Computed values

orthorhombic RuTi₂Zr (Immm) was studied in r²SCAN, where its elastic constant (C11) equals 270 GPa, its elastic constant (C12) equals 90.6 GPa, its elastic constant (C13) equals 82.9 GPa, its elastic constant (C22) equals 247 GPa, its elastic constant (C23) equals 88.0 GPa and its elastic constant (C33) equals 234 GPa. monoclinic FeCaSiO₅ (C2/c) was studied in r2SCAN+U (remark: elastically unstable), where its elastic constant (C11) equals 214 GPa, its elastic constant (C12) equals 97.0 GPa, its elastic constant (C13) equals 67.7 GPa, its elastic constant (C22) equals 249 GPa, its elastic constant (C23) equals 70.8 GPa and its elastic constant (C33) equals 233 GPa. Within r2SCAN+U, CoFeRhO4 (P4122) is found to have an elastic constant (C11) of 269 GPa, an elastic constant (C12) of 142 GPa, an elastic constant (C13) of 162 GPa, an elastic constant (C33) of 256 GPa, an elastic constant (C44) of 68.8 GPa and an elastic constant (C66) of 45.4 GPa. orthorhombic PtY₄S₂ (Cmcm) was studied in r²SCAN, where its elastic constant (C44) equals 36.9 GPa, its elastic constant (C55) equals 46.0 GPa and its elastic constant (C66) equals 59.9 GPa. Within r²SCAN, cubic Hg (Im3̄m) is found to have an elastic constant (C11) of 21.1 GPa, an elastic constant (C12) of 17.4 GPa and an elastic constant (C44) of 4.7 GPa. Within r²SCAN, tetragonal UPd₂S₄ (I4₁/a) is found to have an elastic constant (C16) of 17.3 GPa. Within r²SCAN, orthorhombic AlGaLa₂ (Amm2) is found to have an elastic constant (C11) of 93.0 GPa, an elastic constant (C12) of 23.3 GPa, an elastic constant (C13) of 27.2 GPa, an elastic constant (C22) of 74.4 GPa, an elastic constant (C23) of 31.9 GPa and an elastic constant (C33) of 79.9 GPa. Within r2SCAN+U, orthorhombic CoF₂ (Pbcn) is found to have an elastic constant (C11) of 112 GPa, an elastic constant (C12) of 93.6 GPa, an elastic constant (C13) of 86.0 GPa, an elastic constant (C22) of 159 GPa, an elastic constant (C23) of 90.9 GPa and an elastic constant (C33) of 175 GPa.